DFT results

PBEsol predicts that GaMnNi₂ (I4/mmm, tetragonal) has an atomic volume of 12 Å3/atom.
r²SCAN gives LaPrAl2O6 (Pmma) an atomic volume of 11 Å3/atom.
r²SCAN+rVV10 gives Mn3ZrS5 (Cm) an atomic volume of 21 Å3/atom.
r²SCAN+rVV10 predicts that In₂O₂Sn (Pbcm, orthorhombic) has an atomic volume of 22 Å3/atom.
r²SCAN predicts that BO₅ScSi (P1̄, triclinic) (spin-unpolarized) has an atomic volume of 11 Å3/atom.
r²SCAN predicts that Mg3Au2Al5 (C2/m) has an atomic volume of 18 Å3/atom.
r²SCAN+U predicts that Al₂InO₆Ti (P1, triclinic) has an atomic volume of 10 Å3/atom.
r²SCAN+rVV10 gives CoGeMoSe₆ (P6₃mc, hexagonal) an atomic volume of 21 Å3/atom.